With r2SCAN, we obtain for N on O's site in amorphous InGaZnO4 (cooled at 3 K/ps) (charge 0, with N bonded to Ga at 1.93 Å, Zn at 2.01 Å, Zn at 2.17 Å, In at 2.25 Å) (remark: a learned potential made the glass) a Bader charge of that N of -1.22 e.
Calculations on amorphous SiO2 bearing 4.1 OH per nm², with adsorbed Co(CO)3(NO) (molecular adsorbate, areal density 0.69 nm⁻²) with r²SCAN+rVV10 (remark: this method missed its lab check; one small patch, and a learned potential made the glass; the surface is metastable, as it has a lower form) yield an adsorption energy (negative if bound) of -0.71 eV.